Simulation summary

| formula | system | theory | remark | highest occupied level of the slab's upper half (relative to vacuum) [eV] | lowest unoccupied level of the slab's upper half (relative to vacuum) [eV] |
|---|---|---|---|---|---|
| initially bare rutile SnO2(110), after replacing 3.1 O per nm² by 2 Cl each | 1.29 nm² cell | HSE06//r²SCAN+rVV10 | sensitive to the slab's thickness | -8.57 | -5.77 |